Calculated properties

Task: estimate the HSE06 (partly with r²SCAN force constants) + T-matrix and Boltzmann transport result for Sc_Zn in wurtzite ZnO [#186] (charge +1, no free-carrier scattering, 1e20 defects/cm³, averaged over directions) (remark: the same calculation in r2SCAN missed its lab check on dopants that give free carriers; the defect's scattering is probably a little low).
Answer: κ_lat(200 K) 76.8 W m-1 K-1, κ_lat(400 K) 33.6 W m-1 K-1 and κ_lat(600 K) 20.6 W m-1 K-1

Task: estimate the r2SCAN result for an In atom (neighbours O at 2.04, 2.11, 2.14, 2.20 and 2.25 Å; nearest metal Zn at 3.06 Å; 4.73 Å from the defect) at an O vacancy (charge +1; the missing O was bonded to 1 In, 1 Ga and 2 Zn; nearest metals Zn at 1.9 Å, Zn at 1.9 Å, Ga at 2.0 Å, In at 2.4 Å and In at 3.3 Å) in amorphous indium gallium zinc oxide with an atomic ratio of In:Ga:Zn = 2:3:1 (remark: not checked against measurements; a learned potential made the glass; the structure isn't a minimum in HSE06; this method's Ga and In couplings were 30 to 70% too small in two measured radicals; the isotropic part lacks core polarization; this form is never the stable one in HSE06).
Answer: isotropic hyperfine interaction with the indium-115 nucleus 58.2 MHz, smallest-magnitude principal value of the ¹¹⁵In hyperfine tensor 57.8 MHz, principal value of A(¹¹⁵In) with the second-largest magnitude 58.0 MHz and principal ¹¹⁵In hyperfine coupling constant of greatest magnitude 58.9 MHz

Task: estimate the rev-vdW-DF2//r²SCAN+rVV10 result for methoxo(methyl)bis(methylcyclopentadienyl)hafnium adsorbed on Si(100)-(2×1), with one H on each dimer atom (1.18 nm² cell) (remark: not checked against measurements).
Answer: ΔE_ads for the molecularly adsorbed state (negative = stable) -0.65 eV

Q: What does rev-vdW-DF2 on r²SCAN+rVV10 geometries give for the reaction Si-C + NH3 → Si-NH2 + H-C of one molecule with one Si-C bond in amorphous SiBCN with 8 at.% H (Si28B24N54C8H10 model) (at one 1.81 Å bond picked as typical, with the attacked Si bonded to 2 N and 2 C, and the leaving C to 2 B and 2 Si at angles of 81°, 104° and 132° to the bond) (remark: barely checked against measurements; the glass is a bond-switching model; other bonds change too; this glass's gap and easiest reactions may be those of defects; probably about 0.2 eV too low, to judge by coupled cluster on molecules; the attacked bond doesn't fully break)?
A: The ΔE‡ (relative to the separated gas molecule and glass) is 3.12 eV and the ETS − E(lowest state of the molecule beside the bond) is 3.82 eV.

Task: estimate the RPBE on rescaled rev-vdW-DF2 geometries result for substitutional O at a top-layer Si site of the Si-terminated TaSi2(10-12) surface (O relaxes off the site) (remark: the same calculation in rev-vdW-DF2 missed its lab check on pure metals).
Answer: substitutional formation energy E_f (μ_O from gaseous H2O minus H2, μ_Si from bulk solid Si) -0.16 eV and segregation energy relative to the equivalent site 4.2 Å below the surface (negative if this site is favored) -3.20 eV

Q: What does RPBE-D3//r²SCAN+rVV10 give for HNCO adsorbed on α-cristobalite SiO2(101) with 4.9 single silanols per nm² (coverage 0.61 per nm², intact) (remark: the same calculation in r2SCAN+rVV10 missed its lab check; at best metastable, as a reacted form is lower in r2SCAN+rVV10)?
A: The adsorption energy (negative if bound) is -0.46 eV.

Task: estimate the r²SCAN+rVV10 result for the etch step *TiCl2 + *O + HF(g) + HF(g) → *TiCl2-F + *O-H + HF(g) (HF splitting its H-F bond over TiCl2 and O, with a second HF as the proton's relay) on chlorinated rutile TiO2(110) surface with 2.6 terminal and 2.6 bridging Cl atoms per nm² (at a site where one Ti atom starts bonded to O at 1.83, O at 1.84, O at 1.96, O at 2.01, Cl at 2.47, Cl at 2.50 Å, 1.15 nm² cell) (remark: includes the strain of a crowded layer; sensitive to the slab's thickness; the saddle covers only a later part of the step).
Answer: Bader charge of the reacting Ti atom in the activated complex 2.28 e and Bader charge of the reacting O atom in the activated complex -1.27 e

Task: estimate the HSE06-D3(BJ)//r²SCAN+rVV10 result for the reaction Al* + 3 F* + CH4(g) → AlF2(CH3)(g) + HF(g) at the added Al atom (originally bonded to 5 F) on α-AlF3(01-12) with one added AlF3 unit (1.92 nm² cell) (remark: r2SCAN+rVV10 missed its lab check on which materials etch).
Answer: overall reaction energy, normalised to the number of atoms removed 4.82 eV

Q: What does transition-state theory on ωB97M(2)//PBE0-D3(BJ) give for the gas-phase reaction SiCl3(NHtBu) → SiCl3(NH2) + Me2C=CH2 (remark: not checked against measurements)?
A: The lg(k∞/s⁻¹) at T = 200 °C is -16.9, the lg(k∞/s⁻¹) at T = 300 °C is -11.5 and the lg(k∞/s⁻¹) at T = 400 °C is -7.7.

Q: What does scalar-relativistic r²SCAN give for an isolated pair of neutral I and Cs atoms (lowest electronic state found)?
A: The HOMO energy at 1.4 Å is -1.83 eV, the HOMO energy at 1.5 Å is -2.59 eV, the HOMO energy at 1.6 Å is -2.45 eV, the HOMO energy at 1.8 Å is -2.69 eV, the HOMO energy at 2 Å is -2.61 eV and the HOMO energy at 2.2 Å is -3.41 eV.

Q: What does binary-encounter-Bethe (BEB) theory on Hartree-Fock orbitals with an ωB97M-V threshold give for gaseous GeCl3(OEt) (name: trichloro(ethoxy)germane) (remark: not checked against measurements)?
A: The peak value of the total electron ionisation cross-section Q_ion is 17.7 Å² and the electron energy at which the ionization cross section peaks is 76 eV.

Task: estimate the HSE06 result for the F_O-Va_Hf associate in baddeleyite-type HfO2 (in its lowest form at each charge) (remark: not checked against measurements).
Answer: ΔEf (q = -3, EF = E_VBM) at a hydrostatic volume change ΔV/V0 = -1.5% 160 meV, ΔEf (q = -3, EF = E_VBM) at a hydrostatic volume change ΔV/V0 = +1.5% -134 meV, strain-induced shift in formation energy under -2% in-plane biaxial strain on (001), q = -3, EF = E_VBM 369 meV, strain-induced shift in formation energy under +2% in-plane biaxial strain on (001), q = -3, EF = E_VBM -387 meV, ΔE^f (q = -3, EF = Ev, σ ∥ [100], ε = -1%) 152 meV and ΔE^f (q = -3, EF = Ev, σ ∥ [100], ε = +1%) -162 meV

Q: What does r²SCAN on HSE06 geometries give for Cr_Si in beta-Si3N4 (charge -2, spin 2, about Cs symmetry, nucleus: Si with 4 N at 1.64 to 1.76 Å, 2.93 Å from the atom with the most spin, mean of 2 alike)?
A: The net unpaired spin inside the atomic Voronoi polyhedron is 0.033 electrons.

Q: What does r2SCAN give for an O atom (neighbours Ga at 1.89 Å (which has 4 O), Ga at 1.90 Å (3 O), Ga at 2.05 Å (6 O), Ga at 2.34 Å (5 O); 3.51 Å from the defect) at an O vacancy holding one H (charge 0; as H on metal; the missing O was bonded to 3 Ga; nearest metals Ga at 1.6 Å, Ga at 2.1 Å, Ga at 2.1 Å, Zn at 3.4 Å and Ga at 3.5 Å) in amorphous Ga-Zn oxide (Ga:Zn = 2:1) (remark: not checked against measurements; a learned potential made the glass; this form is never the stable one in HSE06)?
A: The Fermi contact coupling A_iso of ¹⁷O is -39.6 MHz, the ¹⁷O HFC tensor principal value of least magnitude is -31.0 MHz, the intermediate-magnitude ¹⁷O A-tensor principal component is -31.0 MHz and the largest-magnitude principal value of the ¹⁷O hyperfine tensor is -56.8 MHz.

Q: What does PBE0-D3(BJ) give for the gas-phase reaction Sr(hfac)2 → Sr(hfac) + hfac (hfac: hexafluoroacetylacetonato) (remark: not checked against measurements)?
A: The bond dissociation enthalpy (BDE) at 298 K is 505.2 kJ mol⁻¹ and the entropy of reaction at 298 K and 1 bar is 203 J/(mol K).

Task: estimate the r²SCAN+rVV10 result for a Cl atom (bonded to Si, and to Zr of the surface) of intact adsorbed SiMe3Cl on hydroxylated (-111) face of monoclinic-phase ZrO2 bearing 4.5 bridging OH groups per square nanometer (coverage 0.75 per nm²) (remark: at best metastable, as a reacted form is lower).
Answer: length of the Cl–Si bond 2.10 angstrom, chlorine–zirconium bond distance to the surface 3.04 angstrom and height above the topmost non-hydrogen atom of the adsorbate-free surface 1.3 angstrom

Q: What does rev-vdW-DF2 give for the sublimation Cu2(C10H17N2)2(s) → Cu2(C10H17N2)2(g) (C10H17N2 has SMILES CC1(C)CC2CC(C)(C)[N-]C2=N1) (molecular crystal, space group Pbca, 4 formula units per primitive cell) (remark: this method missed its lab check on differences between like compounds; this functional's sublimation energies depend on the pseudopotentials)?
A: The energy of sublimation in the static-lattice approximation is 151.6 kJ mol⁻¹, the latent heat of sublimation at 298 K is 149.0 kJ mol⁻¹, the ΔE (crystal → unrelaxed gas-phase molecules) is 152.5 kJ mol⁻¹ and the negative of the monomer deformation energy in the crystal (−E_def) is -0.9 kJ mol⁻¹.

Q: What does optB88-vdW//rev-vdW-DF2 give for the reaction MoOCl4(g) + 5 SiH3N(CH3)2(g) → MoSi2(s) + 5 CH3NCH2(g) + 2 SiCl2(g) + SiO(g) + 10 H2(g) (remark: this method missed its lab check, putting depositions too far uphill)?
A: The reaction energy (electronic) is 7.86 eV, the ΔG at 200 °C with each gas at 1 bar is -0.78 eV, the ΔG at 300 °C with each gas at 1 bar is -2.30 eV and the ΔG at 400 °C with each gas at 1 bar is -3.84 eV.

Q: What does LC-ωPBE-D3(BJ)/SMD//B3LYP-D4 with no outer waters give for the aqueous equilibrium [CeF(H2O)7]³⁺ + F⁻ ⇌ [CeF2(H2O)6]²⁺ + H2O (remark: the same calculation in ωB97M-V/SMD missed its lab check; the method's mean absolute error on like measurements is 8.8 log units)?
A: The binding constant expressed as log10 K at 25 °C is 26.8.

Task: estimate the one-shot HSE06 on r²SCAN+rVV10 orbitals and geometries result for a substrate-free Hf0.5Zr0.5O2 film 6 cation layers thick, cut parallel to the (001) plane of the tetragonal P42/nmc crystal (indexed on a 3.6 × 3.6 × 5.2 Å cell, Hf and Zr in alternate planes, with 1 × (3 O replaced by 2 N) on each face per 26 Å² cell) (remark: not checked against measurements; the film left that phase as it relaxed, and what it became depends on the search).
Answer: surface excess energy per unit area, averaged over the top and bottom surfaces and referenced to the crystal and free NH3 and H2O at 0 K 4.255 J/m², energy above the monoclinic bulk (space group P21/c), with NH3 and H2O referenced to the free molecules at 0 K 1260.2 meV per cation and energy of the substituted film plus released H2O minus that of the bare film plus consumed NH3, per 3 O replaced by 2 N 4.732 eV

Q: What does B2GP-PLYP-D3(BJ)//ωB97X-D3(BJ) give for the gas-phase dissociative electron attachment e⁻ + HfCl3(OSiMe3) → HfCl3⁻ + OSiMe3 (remark: not checked against measurements)?
A: The reaction threshold energy from thermochemistry at 0 K is 5.03 eV.

Q: What does PBE0-D3(BJ)//ωB97X-D3(BJ) give for gaseous SnH2(PMe3) (name: dihydrido(trimethylphosphine)tin) (remark: not checked against measurements)?
A: The vertical ionization energy is 7.29 eV, the IE_ad is 6.70 eV, the EA_ad (anion is a loosely bound fragment complex) is 0.24 eV and the anion vertical detachment energy (anion consists of loosely bound fragments) is 1.47 eV.

Task: estimate the transition-state theory on r²SCAN+rVV10 result for the reaction HfCp(OMe)3 → Hf(C5H5)(OMe)2* + OMe* (HfCp(OMe)3 = (cyclopentadienyl)trimethoxohafnium) at a full inhibitor layer of butanethiol (bound by BuSH → C4H9* + S* + ½ H2; 2.7 per nm²) on clean tungsten (110) surface (1.48 nm² cell, gas at 10 Pa) (remark: not checked against measurements; no saddle was found; the inhibitors move aside, over an unknown barrier; the product can fall back, so it assumes a further step that takes 1 s; the products lie above the transition state; with estimated vibrations).
Answer: log10 of the net turnover frequency in s⁻¹ at 150 °C, neglecting competing reactions -24.2, log10 of the net turnover frequency in s⁻¹ at 250 °C, neglecting competing reactions -23.2 and log10 of the net turnover frequency in s⁻¹ at 350 °C, neglecting competing reactions -22.6

Task: estimate the optB88-vdW//rev-vdW-DF2 result for the reaction Ir(EtCp)* → Ir* + (EtCp)* on Ir(211) (remark: the same calculation in rev-vdW-DF2 missed its lab check; the saddle has no imaginary mode on a rigid slab; the barrier may be too low, as DFT didn't follow the whole path; a much lower path may exist).
Answer: activation barrier relative to the adsorbed reactant 1.46 eV

Task: estimate the PBEsol (partly with r²SCAN force constants) + T-matrix and Boltzmann transport result for Re_In in zinc-blende InP [#216] (neutral, 1e20 defects/cm³) (remark: the same calculation in r2SCAN missed its lab check; from a small supercell, whose images affect the defect strongly).
Answer: κ_lat at 300 K with boundary scattering (L = 20 nm) 3.64 W m-1 K-1, κ_lat at 300 K with boundary scattering (L = 100 nm) 7.97 W m-1 K-1 and κ_lat at 300 K with boundary scattering (L = 1000 nm) 16.5 W m-1 K-1

Task: estimate the r²SCAN with HSE06 band edges result for Zn_Li in trigonal LiNbO3 (with the pure elements as reservoirs) (remark: not checked against measurements).
Answer: defect formation energy with EF halfway between the VBM and CBM 0.86 eV and favoured charge state with the Fermi energy at the middle of the band gap 1 e

Task: estimate the r2SCAN result for vacancy-compensated antipolar Pbca-ZrO2 (3.12 cation% La, 3.12 cation% Ga, 1.56% of O sites vacant) (stress-free, one quasi-random Zr30LaGaO63 cell) (remark: not checked against measurements).
Answer: E − E_Pca2_1 -12.9 meV per formula unit

Task: estimate the r²SCAN+rVV10 result for a short-circuited Pt(001)/PbTiO3(001)/Pt(001) capacitor with a tetragonal P4mm film (17 cation planes thick, ending in PbO, fcc Pt strained to fit the film, abrupt single-domain model, with La in place of all the outermost cations at its top interface, polarized away from the top interface, at the interface that the polarization points away from) (remark: not checked against measurements).
Answer: interlayer spacing between the last cation layer of the film and the first electrode layer 2.84 angstrom, buckling of the interfacial electrode plane 0.03 angstrom, Bader charge summed over the near half of the electrode, per interface area -1.47 e/nm², mean O Bader charge (outermost O sites of the film) -1.28 e and maximum height of the film's O atoms above its outermost cation plane 0.22 angstrom

Task: estimate the r2SCAN result for polar orthorhombic (Pca21) Hf0.5Zr0.5O2 with Lu on 6.25% of the cation sites and compensating vacancies on 1.56% of the O sites (stress-free, one quasi-random Hf15Zr15Lu2O63 cell) (remark: not checked against measurements).
Answer: calculated electronic band gap (counting any defect levels) 3.87 eV

Task: estimate the HSE06 (partly with r²SCAN force constants) + T-matrix result for Zr_C in 3C-SiC (neutral, Zr relaxed off the site, like an interstitial beside a vacancy) (remark: not checked against measurements; from a small supercell, whose images affect the defect strongly).
Answer: resonance frequency for phonon scattering 3.3 THz

Task: estimate the HSE06 on r²SCAN geometries result for an O atom (bonded to 1 In and 2 Ga; 2.78 Å from the defect) at an O vacancy holding one H (charge -1; as H on metal; the missing O was bonded to 2 In and 1 Ga; nearest metals Ga at 1.8 Å, In at 2.2 Å, In at 2.5 Å, Ga at 3.2 Å and In at 3.5 Å) in underdense amorphous InGaZnO4 of density 5.24 g/cm³ (remark: such values missed their lab check; a learned potential made the glass; metals trap two of the electrons, and in HSE06 such forms are almost never as stable as charge +1; includes a lasting rearrangement of the glass).
Answer: C_Q(¹⁷O) 5.02 MHz

Task: estimate the transition-state theory on rev-vdW-DF2//r²SCAN+rVV10 result for RuO4 adsorbed on a full inhibitor layer of bis(dimethylamino)dimethylsilane (bound by SiMe2(NMe2)2 → SiC6H17N2* + ½ H2; 1.9 per nm²) on clean ruthenium (0001) surface (1.57 nm² cell, gas at 10 Pa) (remark: not checked against measurements; the adsorbed precursor is ionized, so this holds only at about one per cell; with estimated vibrations).
Answer: log10 of the equilibrium site occupancy (fraction of sites) by the intact molecule at 250 °C, neglecting reactions -0.2